Crystal & Symmetry & Theory & Enthalpy of formation [eV/atom] \\
\hline
Co4NiRuTi4 & P4/mmm & r²SCAN & -0.30 \\